Calculated properties

Calculations on InAuO2 (R-3m, No. 166) (temperature: 300, mass of: Au, mass: 63.5) with Boltzmann equation in r2SCAN+rVV10, with Au's mass set to 63.5 yield a share of the lattice thermal conductivity that is tunnelling between modes at 300 K by the Boltzmann equation in r2SCAN, with one element's mass changed of 0.37 %, a share of the heat-carrying phonons' scattering that is by four-phonon collisions at 300 K by the Boltzmann equation in r2SCAN, with one element's mass changed of 13.6 %, a free path beyond which half of the heat is carried at 300 K by the Boltzmann equation in r2SCAN, with one element's mass changed of 110.8 nm, a lattice thermal conductivity along a at 300 K by the Boltzmann equation in r2SCAN, with one element's mass changed of 22.10 W/(m K), a lattice thermal conductivity along b at 300 K by the Boltzmann equation in r2SCAN, with one element's mass changed of 22.10 W/(m K) and a lattice thermal conductivity along c at 300 K by the Boltzmann equation in r2SCAN, with one element's mass changed of 37.15 W/(m K).
With Boltzmann equation in r2SCAN+rVV10, with Ga's mass set to 27, we obtain for Ga2MgSi2As4 (C2/m, No. 12) (temperature: 300, mass of: Ga, mass: 27.0) a share of the lattice thermal conductivity that is tunnelling between modes at 300 K by the Boltzmann equation in r2SCAN, with one element's mass changed of 2.25 %, a share of the heat-carrying phonons' scattering that is by four-phonon collisions at 300 K by the Boltzmann equation in r2SCAN, with one element's mass changed of 10.8 %, a free path beyond which half of the heat is carried at 300 K by the Boltzmann equation in r2SCAN, with one element's mass changed of 34.6 nm, a lattice thermal conductivity along a at 300 K by the Boltzmann equation in r2SCAN, with one element's mass changed of 3.48 W/(m K), a lattice thermal conductivity along b at 300 K by the Boltzmann equation in r2SCAN, with one element's mass changed of 8.39 W/(m K) and a lattice thermal conductivity along c at 300 K by the Boltzmann equation in r2SCAN, with one element's mass changed of 8.10 W/(m K).
Calculations on CuAu-ordered AlGaN2 (P-4m2, No. 115) (temperature: 300, mass of: Ga, mass: 27.0) with Boltzmann equation in r2SCAN, with Ga's mass set to 27 yield a share of the lattice thermal conductivity that is tunnelling between modes at 300 K by the Boltzmann equation in r2SCAN, with one element's mass changed of 0.00 %, a share of the heat-carrying phonons' scattering that is by four-phonon collisions at 300 K by the Boltzmann equation in r2SCAN, with one element's mass changed of 2.0 %, a free path beyond which half of the heat is carried at 300 K by the Boltzmann equation in r2SCAN, with one element's mass changed of 182.2 nm, a lattice thermal conductivity along a at 300 K by the Boltzmann equation in r2SCAN, with one element's mass changed of 239.77 W/(m K), a lattice thermal conductivity along b at 300 K by the Boltzmann equation in r2SCAN, with one element's mass changed of 239.77 W/(m K) and a lattice thermal conductivity along c at 300 K by the Boltzmann equation in r2SCAN, with one element's mass changed of 230.02 W/(m K).
Calculations on Y2Mo3O12 (C2/c) (temperature: 300, mass of: Mo, mass: 183.8) with Boltzmann equation in r2SCAN, with Mo's mass set to 183.8 yield a share of the lattice thermal conductivity that is tunnelling between modes at 300 K by the Boltzmann equation in r2SCAN, with one element's mass changed of 43.06 %, a share of the heat-carrying phonons' scattering that is by four-phonon collisions at 300 K by the Boltzmann equation in r2SCAN, with one element's mass changed of 14.4 %, a free path beyond which half of the heat is carried at 300 K by the Boltzmann equation in r2SCAN, with one element's mass changed of 3.4 nm, a lattice thermal conductivity along a at 300 K by the Boltzmann equation in r2SCAN, with one element's mass changed of 1.21 W/(m K), a lattice thermal conductivity along b at 300 K by the Boltzmann equation in r2SCAN, with one element's mass changed of 1.19 W/(m K) and a lattice thermal conductivity along c at 300 K by the Boltzmann equation in r2SCAN, with one element's mass changed of 1.05 W/(m K).
Calculations on SnAl3GeSb3 (R3m, No. 160) (temperature: 300, mass of: Al, mass: 69.7) with Boltzmann equation in r2SCAN+rVV10, with Al's mass set to 69.7 yield a share of the lattice thermal conductivity that is tunnelling between modes at 300 K by the Boltzmann equation in r2SCAN, with one element's mass changed of 0.71 %, a share of the heat-carrying phonons' scattering that is by four-phonon collisions at 300 K by the Boltzmann equation in r2SCAN, with one element's mass changed of 22.3 %, a free path beyond which half of the heat is carried at 300 K by the Boltzmann equation in r2SCAN, with one element's mass changed of 510.9 nm, a lattice thermal conductivity along a at 300 K by the Boltzmann equation in r2SCAN, with one element's mass changed of 34.39 W/(m K), a lattice thermal conductivity along b at 300 K by the Boltzmann equation in r2SCAN, with one element's mass changed of 34.39 W/(m K) and a lattice thermal conductivity along c at 300 K by the Boltzmann equation in r2SCAN, with one element's mass changed of 27.07 W/(m K).
Calculations on BeAlAsPo (R3m) (temperature: 300, mass of: Al, mass: 9.0) with Boltzmann equation in r2SCAN+rVV10, with Al's mass set to 9 yield a share of the lattice thermal conductivity that is tunnelling between modes at 300 K by the Boltzmann equation in r2SCAN, with one element's mass changed of 0.00 %, a share of the heat-carrying phonons' scattering that is by four-phonon collisions at 300 K by the Boltzmann equation in r2SCAN, with one element's mass changed of 10.0 %, a free path beyond which half of the heat is carried at 300 K by the Boltzmann equation in r2SCAN, with one element's mass changed of 173.4 nm, a lattice thermal conductivity along a at 300 K by the Boltzmann equation in r2SCAN, with one element's mass changed of 59.48 W/(m K), a lattice thermal conductivity along b at 300 K by the Boltzmann equation in r2SCAN, with one element's mass changed of 59.48 W/(m K) and a lattice thermal conductivity along c at 300 K by the Boltzmann equation in r2SCAN, with one element's mass changed of 34.84 W/(m K).
Calculations on SnSeS (P-3m1, No. 164) (temperature: 300, mass of: S, mass: 79.0) with Boltzmann equation in r2SCAN+rVV10, with S's mass set to 79 yield a share of the lattice thermal conductivity that is tunnelling between modes at 300 K by the Boltzmann equation in r2SCAN, with one element's mass changed of 1.61 %, a share of the heat-carrying phonons' scattering that is by four-phonon collisions at 300 K by the Boltzmann equation in r2SCAN, with one element's mass changed of 4.4 %, a free path beyond which half of the heat is carried at 300 K by the Boltzmann equation in r2SCAN, with one element's mass changed of 33.8 nm, a lattice thermal conductivity along a at 300 K by the Boltzmann equation in r2SCAN, with one element's mass changed of 10.39 W/(m K), a lattice thermal conductivity along b at 300 K by the Boltzmann equation in r2SCAN, with one element's mass changed of 10.39 W/(m K) and a lattice thermal conductivity along c at 300 K by the Boltzmann equation in r2SCAN, with one element's mass changed of 1.03 W/(m K).
With Boltzmann equation in r2SCAN+rVV10, with Nb's mass set to 180.9, we obtain for NbAu3Te4 (P-43m, No. 215) (temperature: 300, mass of: Nb, mass: 180.9) a share of the lattice thermal conductivity that is tunnelling between modes at 300 K by the Boltzmann equation in r2SCAN, with one element's mass changed of 1.75 %, a share of the heat-carrying phonons' scattering that is by four-phonon collisions at 300 K by the Boltzmann equation in r2SCAN, with one element's mass changed of 19.8 %, a free path beyond which half of the heat is carried at 300 K by the Boltzmann equation in r2SCAN, with one element's mass changed of 145.8 nm, a lattice thermal conductivity along a at 300 K by the Boltzmann equation in r2SCAN, with one element's mass changed of 2.47 W/(m K), a lattice thermal conductivity along b at 300 K by the Boltzmann equation in r2SCAN, with one element's mass changed of 2.47 W/(m K) and a lattice thermal conductivity along c at 300 K by the Boltzmann equation in r2SCAN, with one element's mass changed of 2.47 W/(m K).
With Boltzmann equation in r2SCAN+rVV10, with S's mass set to 79, we obtain for gold monosulfide (C2/m, No. 12) (temperature: 300, mass of: S, mass: 79.0) a share of the lattice thermal conductivity that is tunnelling between modes at 300 K by the Boltzmann equation in r2SCAN, with one element's mass changed of 0.28 %, a share of the heat-carrying phonons' scattering that is by four-phonon collisions at 300 K by the Boltzmann equation in r2SCAN, with one element's mass changed of 13.5 %, a free path beyond which half of the heat is carried at 300 K by the Boltzmann equation in r2SCAN, with one element's mass changed of 46.0 nm, a lattice thermal conductivity along a at 300 K by the Boltzmann equation in r2SCAN, with one element's mass changed of 2.40 W/(m K), a lattice thermal conductivity along b at 300 K by the Boltzmann equation in r2SCAN, with one element's mass changed of 22.36 W/(m K) and a lattice thermal conductivity along c at 300 K by the Boltzmann equation in r2SCAN, with one element's mass changed of 8.66 W/(m K).
Calculations on Ga2MgGeN4 (Pmn2_1, No. 31) (temperature: 300, mass of: Mg, mass: 70.0) with Boltzmann equation in r2SCAN+rVV10, with Mg's mass set to 70 yield a share of the lattice thermal conductivity that is tunnelling between modes at 300 K by the Boltzmann equation in r2SCAN, with one element's mass changed of 0.27 %, a share of the heat-carrying phonons' scattering that is by four-phonon collisions at 300 K by the Boltzmann equation in r2SCAN, with one element's mass changed of 2.9 %, a free path beyond which half of the heat is carried at 300 K by the Boltzmann equation in r2SCAN, with one element's mass changed of 411.3 nm, a lattice thermal conductivity along a at 300 K by the Boltzmann equation in r2SCAN, with one element's mass changed of 84.35 W/(m K), a lattice thermal conductivity along b at 300 K by the Boltzmann equation in r2SCAN, with one element's mass changed of 84.15 W/(m K) and a lattice thermal conductivity along c at 300 K by the Boltzmann equation in r2SCAN, with one element's mass changed of 87.20 W/(m K).
With Boltzmann equation in r2SCAN, with Pt's mass set to 106.4, we obtain for Pt5SeS4 (P4_2/m, No. 84) (temperature: 300, mass of: Pt, mass: 106.4) a share of the lattice thermal conductivity that is tunnelling between modes at 300 K by the Boltzmann equation in r2SCAN, with one element's mass changed of 0.50 %, a share of the heat-carrying phonons' scattering that is by four-phonon collisions at 300 K by the Boltzmann equation in r2SCAN, with one element's mass changed of 7.7 %, a free path beyond which half of the heat is carried at 300 K by the Boltzmann equation in r2SCAN, with one element's mass changed of 210.0 nm, a lattice thermal conductivity along a at 300 K by the Boltzmann equation in r2SCAN, with one element's mass changed of 53.87 W/(m K), a lattice thermal conductivity along b at 300 K by the Boltzmann equation in r2SCAN, with one element's mass changed of 53.87 W/(m K) and a lattice thermal conductivity along c at 300 K by the Boltzmann equation in r2SCAN, with one element's mass changed of 49.00 W/(m K).
With Boltzmann equation in r2SCAN, with Pd's mass set to 195.1, we obtain for PtPdS2 (Pmmm, No. 47) (temperature: 300, mass of: Pd, mass: 195.1) a share of the lattice thermal conductivity that is tunnelling between modes at 300 K by the Boltzmann equation in r2SCAN, with one element's mass changed of 0.10 %, a share of the heat-carrying phonons' scattering that is by four-phonon collisions at 300 K by the Boltzmann equation in r2SCAN, with one element's mass changed of 9.0 %, a free path beyond which half of the heat is carried at 300 K by the Boltzmann equation in r2SCAN, with one element's mass changed of 129.5 nm, a lattice thermal conductivity along a at 300 K by the Boltzmann equation in r2SCAN, with one element's mass changed of 41.27 W/(m K), a lattice thermal conductivity along b at 300 K by the Boltzmann equation in r2SCAN, with one element's mass changed of 58.55 W/(m K) and a lattice thermal conductivity along c at 300 K by the Boltzmann equation in r2SCAN, with one element's mass changed of 40.46 W/(m K).
With Boltzmann equation in r2SCAN, with Ag's mass set to 63.5, we obtain for AgAs2 (P21/c) (temperature: 300, mass of: Ag, mass: 63.5) a share of the lattice thermal conductivity that is tunnelling between modes at 300 K by the Boltzmann equation in r2SCAN, with one element's mass changed of 14.40 %, a share of the heat-carrying phonons' scattering that is by four-phonon collisions at 300 K by the Boltzmann equation in r2SCAN, with one element's mass changed of 13.8 %, a free path beyond which half of the heat is carried at 300 K by the Boltzmann equation in r2SCAN, with one element's mass changed of 36.0 nm, a lattice thermal conductivity along a at 300 K by the Boltzmann equation in r2SCAN, with one element's mass changed of 1.25 W/(m K), a lattice thermal conductivity along b at 300 K by the Boltzmann equation in r2SCAN, with one element's mass changed of 1.12 W/(m K) and a lattice thermal conductivity along c at 300 K by the Boltzmann equation in r2SCAN, with one element's mass changed of 1.48 W/(m K).
With Boltzmann equation in r2SCAN+rVV10, with S's mass set to 79, we obtain for Pr2O2S (P-3m1) (temperature: 300, mass of: S, mass: 79.0) a share of the lattice thermal conductivity that is tunnelling between modes at 300 K by the Boltzmann equation in r2SCAN, with one element's mass changed of 0.00 %, a share of the heat-carrying phonons' scattering that is by four-phonon collisions at 300 K by the Boltzmann equation in r2SCAN, with one element's mass changed of 7.0 %, a free path beyond which half of the heat is carried at 300 K by the Boltzmann equation in r2SCAN, with one element's mass changed of 53.9 nm, a lattice thermal conductivity along a at 300 K by the Boltzmann equation in r2SCAN, with one element's mass changed of 18.95 W/(m K), a lattice thermal conductivity along b at 300 K by the Boltzmann equation in r2SCAN, with one element's mass changed of 18.95 W/(m K) and a lattice thermal conductivity along c at 300 K by the Boltzmann equation in r2SCAN, with one element's mass changed of 12.60 W/(m K).
With Boltzmann equation in r2SCAN, with Hf's mass set to 91.2, we obtain for Hf4O5N2 (I4cm) (temperature: 300, mass of: Hf, mass: 91.2) a share of the lattice thermal conductivity that is tunnelling between modes at 300 K by the Boltzmann equation in r2SCAN, with one element's mass changed of 14.70 %, a share of the heat-carrying phonons' scattering that is by four-phonon collisions at 300 K by the Boltzmann equation in r2SCAN, with one element's mass changed of 4.3 %, a free path beyond which half of the heat is carried at 300 K by the Boltzmann equation in r2SCAN, with one element's mass changed of 86.9 nm, a lattice thermal conductivity along a at 300 K by the Boltzmann equation in r2SCAN, with one element's mass changed of 7.22 W/(m K), a lattice thermal conductivity along b at 300 K by the Boltzmann equation in r2SCAN, with one element's mass changed of 7.22 W/(m K) and a lattice thermal conductivity along c at 300 K by the Boltzmann equation in r2SCAN, with one element's mass changed of 7.71 W/(m K).
Calculations on Al4ScN5 (R3m, No. 160) (temperature: 300, grain: 20, mass of: Sc, mass: 69.7) with Boltzmann equation in r2SCAN, with Sc's mass set to 69.7 yield a share of the lattice thermal conductivity that is tunnelling between modes at 300 K by the Boltzmann equation in r2SCAN, with one element's mass changed of 0.00 %, a share of the heat-carrying phonons' scattering that is by four-phonon collisions at 300 K by the Boltzmann equation in r2SCAN, with one element's mass changed of 2.0 %, a free path beyond which half of the heat is carried at 300 K by the Boltzmann equation in r2SCAN, with one element's mass changed of 75.9 nm, a lattice thermal conductivity along a at 300 K by the Boltzmann equation in r2SCAN, with one element's mass changed of 120.44 W/(m K), a lattice thermal conductivity along b at 300 K by the Boltzmann equation in r2SCAN, with one element's mass changed of 120.44 W/(m K) and a lattice thermal conductivity along c at 300 K by the Boltzmann equation in r2SCAN, with one element's mass changed of 23.21 W/(m K).
Calculations on Pt2BeS3 (I-4m2, No. 119) (temperature: 300, mass of: Pt, mass: 65.4) with Boltzmann equation in r2SCAN, with Pt's mass set to 65.4 yield a share of the lattice thermal conductivity that is tunnelling between modes at 300 K by the Boltzmann equation in r2SCAN, with one element's mass changed of 0.08 %, a share of the heat-carrying phonons' scattering that is by four-phonon collisions at 300 K by the Boltzmann equation in r2SCAN, with one element's mass changed of 6.3 %, a free path beyond which half of the heat is carried at 300 K by the Boltzmann equation in r2SCAN, with one element's mass changed of 218.4 nm, a lattice thermal conductivity along a at 300 K by the Boltzmann equation in r2SCAN, with one element's mass changed of 79.28 W/(m K), a lattice thermal conductivity along b at 300 K by the Boltzmann equation in r2SCAN, with one element's mass changed of 79.28 W/(m K) and a lattice thermal conductivity along c at 300 K by the Boltzmann equation in r2SCAN, with one element's mass changed of 33.48 W/(m K).
With Boltzmann equation in r2SCAN, with C's mass set to 3, we obtain for AlZnLuC2 (P3m1, No. 156) (temperature: 300, mass of: C, mass: 3.0) a share of the lattice thermal conductivity that is tunnelling between modes at 300 K by the Boltzmann equation in r2SCAN, with one element's mass changed of 0.49 %, a share of the heat-carrying phonons' scattering that is by four-phonon collisions at 300 K by the Boltzmann equation in r2SCAN, with one element's mass changed of 4.8 %, a free path beyond which half of the heat is carried at 300 K by the Boltzmann equation in r2SCAN, with one element's mass changed of 108.2 nm, a lattice thermal conductivity along a at 300 K by the Boltzmann equation in r2SCAN, with one element's mass changed of 24.22 W/(m K), a lattice thermal conductivity along b at 300 K by the Boltzmann equation in r2SCAN, with one element's mass changed of 24.22 W/(m K) and a lattice thermal conductivity along c at 300 K by the Boltzmann equation in r2SCAN, with one element's mass changed of 17.01 W/(m K).
Calculations on chalcopyrite beryllium silicon nitride (I-42d, No. 122) (temperature: 300, mass of: Be, mass: 28.1) with Boltzmann equation in r2SCAN, with Be's mass set to 28.1 yield a share of the lattice thermal conductivity that is tunnelling between modes at 300 K by the Boltzmann equation in r2SCAN, with one element's mass changed of 0.44 %, a share of the heat-carrying phonons' scattering that is by four-phonon collisions at 300 K by the Boltzmann equation in r2SCAN, with one element's mass changed of 2.0 %, a free path beyond which half of the heat is carried at 300 K by the Boltzmann equation in r2SCAN, with one element's mass changed of 147.7 nm, a lattice thermal conductivity along a at 300 K by the Boltzmann equation in r2SCAN, with one element's mass changed of 93.89 W/(m K), a lattice thermal conductivity along b at 300 K by the Boltzmann equation in r2SCAN, with one element's mass changed of 93.89 W/(m K) and a lattice thermal conductivity along c at 300 K by the Boltzmann equation in r2SCAN, with one element's mass changed of 111.63 W/(m K).
With Boltzmann equation in r2SCAN, with Ga's mass set to 31, we obtain for GaP3N6 (Fdd2, No. 43) (temperature: 300, mass of: Ga, mass: 31.0) a share of the lattice thermal conductivity that is tunnelling between modes at 300 K by the Boltzmann equation in r2SCAN, with one element's mass changed of 2.41 %, a share of the heat-carrying phonons' scattering that is by four-phonon collisions at 300 K by the Boltzmann equation in r2SCAN, with one element's mass changed of 4.3 %, a free path beyond which half of the heat is carried at 300 K by the Boltzmann equation in r2SCAN, with one element's mass changed of 144.1 nm, a lattice thermal conductivity along a at 300 K by the Boltzmann equation in r2SCAN, with one element's mass changed of 26.49 W/(m K), a lattice thermal conductivity along b at 300 K by the Boltzmann equation in r2SCAN, with one element's mass changed of 20.18 W/(m K) and a lattice thermal conductivity along c at 300 K by the Boltzmann equation in r2SCAN, with one element's mass changed of 35.40 W/(m K).
With Boltzmann equation in r2SCAN, with Al's mass set to 9, we obtain for OsAl2 (I4/mmm) (temperature: 300, mass of: Al, mass: 9.0) a share of the lattice thermal conductivity that is tunnelling between modes at 300 K by the Boltzmann equation in r2SCAN, with one element's mass changed of 0.31 %, a share of the heat-carrying phonons' scattering that is by four-phonon collisions at 300 K by the Boltzmann equation in r2SCAN, with one element's mass changed of 3.7 %, a free path beyond which half of the heat is carried at 300 K by the Boltzmann equation in r2SCAN, with one element's mass changed of 134.1 nm, a lattice thermal conductivity along a at 300 K by the Boltzmann equation in r2SCAN, with one element's mass changed of 39.52 W/(m K), a lattice thermal conductivity along b at 300 K by the Boltzmann equation in r2SCAN, with one element's mass changed of 39.52 W/(m K) and a lattice thermal conductivity along c at 300 K by the Boltzmann equation in r2SCAN, with one element's mass changed of 33.00 W/(m K).
With Boltzmann equation in r2SCAN, with Ru's mass set to 55.9, we obtain for FeRuP8 (C2) (temperature: 300, mass of: Ru, mass: 55.9) a share of the lattice thermal conductivity that is tunnelling between modes at 300 K by the Boltzmann equation in r2SCAN, with one element's mass changed of 0.27 %, a share of the heat-carrying phonons' scattering that is by four-phonon collisions at 300 K by the Boltzmann equation in r2SCAN, with one element's mass changed of 2.9 %, a free path beyond which half of the heat is carried at 300 K by the Boltzmann equation in r2SCAN, with one element's mass changed of 76.7 nm, a lattice thermal conductivity along a at 300 K by the Boltzmann equation in r2SCAN, with one element's mass changed of 38.83 W/(m K), a lattice thermal conductivity along b at 300 K by the Boltzmann equation in r2SCAN, with one element's mass changed of 31.25 W/(m K) and a lattice thermal conductivity along c at 300 K by the Boltzmann equation in r2SCAN, with one element's mass changed of 27.27 W/(m K).
With Boltzmann equation in r2SCAN, with Ge's mass set to 118.7, we obtain for chalcopyrite cadmium germanium phosphide (temperature: 300, mass of: Ge, mass: 118.7) a share of the lattice thermal conductivity that is tunnelling between modes at 300 K by the Boltzmann equation in r2SCAN, with one element's mass changed of 0.60 %, a share of the heat-carrying phonons' scattering that is by four-phonon collisions at 300 K by the Boltzmann equation in r2SCAN, with one element's mass changed of 12.9 %, a free path beyond which half of the heat is carried at 300 K by the Boltzmann equation in r2SCAN, with one element's mass changed of 313.6 nm, a lattice thermal conductivity along a at 300 K by the Boltzmann equation in r2SCAN, with one element's mass changed of 16.94 W/(m K), a lattice thermal conductivity along b at 300 K by the Boltzmann equation in r2SCAN, with one element's mass changed of 16.94 W/(m K) and a lattice thermal conductivity along c at 300 K by the Boltzmann equation in r2SCAN, with one element's mass changed of 17.14 W/(m K).
With Boltzmann equation in r2SCAN, with Sr's mass set to 40.1, we obtain for SrCaO2 (R-3m) (temperature: 300, grain: 20, mass of: Sr, mass: 40.1) a share of the lattice thermal conductivity that is tunnelling between modes at 300 K by the Boltzmann equation in r2SCAN, with one element's mass changed of 1.68 %, a share of the heat-carrying phonons' scattering that is by four-phonon collisions at 300 K by the Boltzmann equation in r2SCAN, with one element's mass changed of 11.9 %, a free path beyond which half of the heat is carried at 300 K by the Boltzmann equation in r2SCAN, with one element's mass changed of 20.2 nm, a lattice thermal conductivity along a at 300 K by the Boltzmann equation in r2SCAN, with one element's mass changed of 13.01 W/(m K), a lattice thermal conductivity along b at 300 K by the Boltzmann equation in r2SCAN, with one element's mass changed of 13.01 W/(m K) and a lattice thermal conductivity along c at 300 K by the Boltzmann equation in r2SCAN, with one element's mass changed of 14.32 W/(m K).